{"compound": "Hf₂Ba₃O₇", "space_group": "I4/mmm", "method": "r2SCAN with independent particles and HSE06's gap, at long wavelengths", "long-wave birefringence by independent particles": 0.023, "long-wave refractive index by independent particles": 1.98}
{"compound": "MoKSbO₆", "space_group": "Ima2", "method": "r2SCAN with independent particles and HSE06's gap, at long wavelengths", "long-wave birefringence by independent particles": 0.032, "long-wave refractive index by independent particles": 1.95}
{"compound": "rubidium germanium bromide (RbGeBr₃)", "space_group": "R3m", "method": "r2SCAN+rVV10 with independent particles and HSE06's gap, at long wavelengths", "long-wave birefringence by independent particles": 0.002, "long-wave refractive index by independent particles": 2.35}
{"compound": "germanium(IV) sulfide (GeS₂)", "space_group": "Ibam", "experiment": "GeS2 (amorphous): refractive index 2.2 (at 589 nm)", "method": "r2SCAN+rVV10 with independent particles and HSE06's gap, at long wavelengths", "long-wave birefringence by independent particles": 0.284, "long-wave refractive index by independent particles": 2.20}
{"compound": "Cs₂SrN₁₂", "space_group": "Cmcm", "method": "r2SCAN with independent particles and HSE06's gap, at long wavelengths", "long-wave birefringence by independent particles": 0.396, "long-wave refractive index by independent particles": 1.79}
{"compound": "SnCaSiS₄", "space_group": "P2₁", "method": "r2SCAN+rVV10 with independent particles and HSE06's gap, at long wavelengths", "long-wave birefringence by independent particles": 0.032, "long-wave refractive index by independent particles": 2.58}
{"compound": "carbon nitride (C₃N₄)", "space_group": "P6̄m2", "method": "r2SCAN+rVV10 with independent particles and HSE06's gap, at long wavelengths", "long-wave birefringence by independent particles": 0.706, "long-wave refractive index by independent particles": 2.12}
{"compound": "arsenic dioxide (AsO₂)", "space_group": "Pnma", "method": "r2SCAN with independent particles and G0W0's gap, at long wavelengths", "long-wave birefringence by independent particles": 0.021, "long-wave refractive index by independent particles": 1.77}
{"compound": "SnTiBa₂O₆", "space_group": "Fm3̄m", "method": "r2SCAN with independent particles and G0W0's gap, at long wavelengths", "long-wave birefringence by independent particles": 0.000, "long-wave refractive index by independent particles": 2.08}
{"compound": "Sc₆PtCl₁₀", "space_group": "P1̄", "method": "r2SCAN+rVV10 with independent particles and HSE06's gap, at long wavelengths", "long-wave birefringence by independent particles": 0.145, "long-wave refractive index by independent particles": 2.67}
{"compound": "delafossite cuprous aluminate", "space_group": "R3̄m", "method": "r2SCAN+rVV10 with independent particles and HSE06's gap, at long wavelengths", "long-wave birefringence by independent particles": 0.290, "long-wave refractive index by independent particles": 2.15}
{"compound": "ScAgRb₂Cl₆", "space_group": "Fm3̄m", "method": "r2SCAN+rVV10 with independent particles and HSE06's gap, at long wavelengths", "long-wave birefringence by independent particles": 0.000, "long-wave refractive index by independent particles": 1.76}
{"compound": "Ba₃Si₂O₄Te₃", "space_group": "R3m", "method": "r2SCAN with independent particles and HSE06's gap, at long wavelengths", "long-wave birefringence by independent particles": 0.095, "long-wave refractive index by independent particles": 2.16}
{"compound": "GeSbTe2Cl", "space_group": "R3m", "method": "r2SCAN+rVV10 with independent particles and HSE06's gap, at long wavelengths", "long-wave birefringence by independent particles": 0.579, "long-wave refractive index by independent particles": 4.36}
{"compound": "Al₁₂Sr₈O₂₁Te₂", "space_group": "Cm", "method": "r2SCAN with independent particles and HSE06's gap, at long wavelengths", "long-wave birefringence by independent particles": 0.033, "long-wave refractive index by independent particles": 1.81}
{"compound": "Cs₂SiTe₃", "space_group": "C2/m", "method": "r2SCAN+rVV10 with independent particles and r2SCAN+rVV10's gap, at long wavelengths", "long-wave birefringence by independent particles": 0.194, "long-wave refractive index by independent particles": 2.30}
{"compound": "Y4CdCl12", "space_group": "C2/m", "method": "r2SCAN+rVV10 with independent particles and HSE06's gap, at long wavelengths", "long-wave birefringence by independent particles": 0.217, "long-wave refractive index by independent particles": 2.09}
{"compound": "AlSnO(BO3)", "space_group": "Pnma", "method": "r2SCAN with independent particles and HSE06's gap, at long wavelengths", "long-wave birefringence by independent particles": 0.160, "long-wave refractive index by independent particles": 1.99}
{"compound": "In4Se3S", "space_group": "R3m", "method": "r2SCAN+rVV10 with independent particles and HSE06's gap, at long wavelengths", "long-wave birefringence by independent particles": 0.170, "long-wave refractive index by independent particles": 2.71}
{"compound": "NbNaTe₂", "space_group": "P6̄m2", "method": "r2SCAN+rVV10 with independent particles and G0W0's gap, at long wavelengths", "long-wave birefringence by independent particles": 0.819, "long-wave refractive index by independent particles": 3.68}
{"compound": "CuKSe", "space_group": "P6₃/mmc", "method": "r2SCAN+rVV10 with independent particles and HSE06's gap, at long wavelengths", "long-wave birefringence by independent particles": 0.533, "long-wave refractive index by independent particles": 2.40}
{"compound": "NbBO₄", "space_group": "I4₁/amd", "method": "r2SCAN with independent particles and HSE06's gap, at long wavelengths", "long-wave birefringence by independent particles": 0.075, "long-wave refractive index by independent particles": 2.23}
{"compound": "Sn2TeI2", "space_group": "R-3m", "method": "r2SCAN+rVV10 with independent particles and HSE06's gap, at long wavelengths", "long-wave birefringence by independent particles": 0.192, "long-wave refractive index by independent particles": 3.52}
{"compound": "niobium dioxyfluoride (NbO₂F)", "space_group": "Imma", "method": "r2SCAN with independent particles and HSE06's gap, at long wavelengths", "long-wave birefringence by independent particles": 0.660, "long-wave refractive index by independent particles": 2.13}
{"compound": "AlSbO₃", "space_group": "R3̄", "method": "r2SCAN+rVV10 with independent particles and G0W0's gap, at long wavelengths", "long-wave birefringence by independent particles": 0.088, "long-wave refractive index by independent particles": 1.84}
{"compound": "KAu3Te2", "space_group": "P-3m1", "method": "r2SCAN+rVV10 with independent particles and HSE06's gap, at long wavelengths", "long-wave birefringence by independent particles": 0.043, "long-wave refractive index by independent particles": 2.88}
{"compound": "BaLiBS₃", "space_group": "P2₁/c", "method": "r2SCAN+rVV10 with independent particles and HSE06's gap, at long wavelengths", "long-wave birefringence by independent particles": 0.218, "long-wave refractive index by independent particles": 2.15}